crystal; symmetry; system; theory; remark; result
ZrTiTa2Si8; Amm2; neutral Si-on-Ta antisite, 36-atom cell, from the pure elements; HSE06; doubtful: it includes the strain energy of another functional's geometry; defect formation enthalpy ΔH_f 3.14 eV
perovskite barium stannate; -; substitutional silicon on the tin site (SiSn), on 1 of 8 sublattice sites; PET-OMat-S+D3(BJ) (machine-learned potential); -; substitution energy -1.38 eV
Sr3Bi2O; Cmcm; (110) slab, 3.8 Å thick film; PBEsol; -; γ_surf 0.61 J/m2
Ga4P3Sb; Cm; (010) slab, 5.9 Å thick film; PBEsol; -; VBM depth below vacuum 5.16 eV
TiPtCuAl; F-43m; -; PBEsol; -; ΔH_f -0.72 eV atom⁻¹
HfTi3Zr8N4; C2/m; -; PBEsol; -; ΔH_f -1.03 eV atom⁻¹
Ti2Ir2CoCuAl2; P-4m2; neutral iridium vacancy (VIr) (site 2 of 2), 32-atom cell, μ_i = μ_i(pure element); PBEsol; -; defect formation enthalpy ΔH_f 2.63 eV
Pt2CuIn4; R-3m; (11-20) surface, 10.7 Å film; r2SCAN; -; "⟨d_NN⟩ 2.651 Å; height difference between the highest and lowest nuclei in the film 8.845 Å; shortest interatomic distance 2.557 Å"
Hg2Zn3Se4Te; R3m; (010) slab, 4.2 Å thick film; HSE03; doubtful: it includes the strain energy of another functional's geometry; γ_surf 0.16 J/m2
Sc3Pt2Al; C2/m; -; r2SCAN; -; "unit-cell edge length a 15.13 Å; lattice constant b 3.584 Å; lattice parameter c 4.369 Å"
Zr2Ti3Si4; P21/c; substitutional gallium on the silicon site (GaSi) (next to 1 Si, 5 Ti and 3 Zr), on 1 of 16 sublattice sites; r²SCAN+SOC; doubtful: it includes the strain energy of another functional's geometry; substitution energy 0.88 eV
Pd2In3; P4/mbm; (100) slab, 3.6 Å thick film; PBEsol; -; work function 4.35 eV
Pd3Se2; Cmcm; (100) slab, 7.1 Å thick film; r²SCAN+SOC; doubtful: it includes the strain energy of another functional's geometry; γ_surf 0.61 J/m2
lithium hexahydridoplatinate(IV); Fm-3m; (111) slab, 3.8 Å thick film; HISS; -; electron affinity 1.97 eV
SrCa3Ru2Ga2; Cm; -; PBEsol; -; ΔH_f -0.18 eV atom⁻¹
TaNb6Ru7; P-1; substitutional tungsten on the niobium site (WNb) (8-fold site), on 1 of 12 sublattice sites; HSE06; doubtful: the cell isn't fully relaxed; electronic DOS in a window of about ±0.4 eV centered on the Fermi energy 0.286 states/eV per atom
rhombohedral chromium(III) chloride; R-3; freestanding sheet, 1 ML; vdW-DF-cx; -; VBM depth below vacuum 6.64 eV
V4Cu3Ni; Fmm2; -; SevenNet-l3i5 (machine-learned potential); -; highest Γ-point phonon frequency of the simulation cell 282.7 cm^-1
Mn3VCr3Ru; Pmmm; -; r2SCAN; doubtful; ΔH_f -0.11 eV atom⁻¹
In3AlSb4; R3m; substitutional phosphorus on the antimony site (PSb) (site 4 of 4), on 1 of 16 sublattice sites; r²SCAN+D4; -; substitution energy -0.08 eV
NaMnSi2O6; C2/c; Pt substituting for Mn, 1 in 4; HSE06; -; "calculated widest band gap in the vicinity of the Fermi level 2.166 eV; calculated E_LUMO − E_HOMO 2.166 eV; M_tot per cell 13 μ_B; maximum atom-resolved spin moment 4.357 μ_B"
LaNpAu4Ge4; Cmmm; -; HSE06; -; calculated bandgap energy 0.00 eV
NbW4S5Se5; Cm; -; rVV10; -; volume per atom 20.2 Å³/atom
Bi3AsSe2; C2/c; -; PBEsol; -; calculated bandgap energy 0.00 eV
CaAg6Al6; C2/m; substitutional cadmium on the silver site (CdAg) (site 3 of 3), on 1 of 12 sublattice sites; PBEsol; -; electronic DOS in a window of about ±0.4 eV centered on the Fermi energy 0.297 states/eV per atom
Hf5Pt3; P63/mcm; neutral hafnium-on-platinum antisite (HfPt), supercell of 32 atoms, under platinum-rich conditions; PBEsol; -; defect formation enthalpy ΔH_f 4.52 eV
HfTiInN; P-3m1; neutral nitrogen vacancy (VN) (next to 6 Ti), 32-atom cell, μ_i = μ_i(pure element); HSE06; doubtful: it includes the strain energy of another functional's geometry; defect formation enthalpy ΔH_f 4.64 eV
Sc3Zn2Ga; P-3m1; (11-20) surface, 9.3 Å film; LDA (VWN); -; electronic DOS in a window of about ±0.2 eV centered on the Fermi energy 1.095 states/eV per atom
CaTlSbCl6; P312; neutral antimony self-interstitial (Sb_i), 27-atom supercell; PBEsol; -; calculated E_LUMO − E_HOMO 0.557 eV
MnPd14Cu; P4/mmm; -; PBEsol; -; "electronic DOS in a window of about ±0.4 eV centered on the Fermi energy 1.376 states/eV per atom; spin polarization P close to the Fermi level 6.05 %; maximum atom-resolved spin moment 3.891 μ_B"
LuCrO4; I41/amd; (110) slab, 7.4 Å thick film; r2SCAN; -; γ_surf 0.85 J/m2
CaAg2IrF8; P2/m; neutral H interstitial, 36-atom cell; r²SCAN+D3(BJ)-ATM; -; "electronic DOS in a window of about ±0.4 eV centered on the Fermi energy 0.290 states/eV per atom; spin polarization P close to the Fermi level -44.59 %; M_tot per cell 2.189 μ_B; maximum atom-resolved spin moment 0.632 μ_B"